Computed values

1. Ta$_2$Be (space group #140): r²SCAN, from the Fermi surface average unscreened plasma frequency 4.19 eV
2. HfTiZnN (space group #63): r²SCAN, from the Fermi surface average unscreened plasma frequency 3.45 eV